First-principles data

compound; case; functional; H-I internuclear distance for the bond formed in going from reactants to products [Å]; Mayer bond order of the H–I bond formed in the reaction
reactant complex (RC) of the protolysis TiI4(g) + CH3CH2OH(g) → Ti(CH3CH2O)I3(g) + HI(g); spin singlet; ωB97X-D3(BJ); 2.71; 0.04